First-principles data

* tetragonal Ge<sub>3</sub>LaPt (No. 107): SevenNet-l3i5 (machine-learned potential) (remark: without LO-TO splitting) highest optical phonon frequency at Γ 236 cm^-1